Simulation summary

compound; system; method; remark; shortest bond length Al-Ru [Å]; longest bond length Al-Ru [Å]; shortest bond length Al-Al [Å]; longest bond length Al-Al [Å]; bond length Al-N (to the adsorbate) [Å]; bond length Al-C (to the adsorbate) [Å]
bare RuAl(110); "surface Al atom (bonded to 6 Ru and 3 Al, and to N, C and Co of the adsorbate; 0.2 Å below the adsorbate-free surface's top heavy atom) beside intact adsorbed Co(CO)3(NO), coverage 1.00 per nm²"; r2SCAN+rVV10; at best metastable, as a reacted form is lower; 2.41; 2.71; 2.82; 2.90; 2.12; 2.33